ωB97X-D3(BJ) run on gaseous Ru(CO)2(NH3)⁻, doublet, anion of: amminedicarbonylruthenium finished: Hirshfeld spin population on the ammine ligand = 0.08
ωB97X-D3(BJ) run on gaseous NiCl2(NH3)⁻, doublet, anion of: amminedichloronickel finished: Hirshfeld spin population on the ammine ligand = 0.03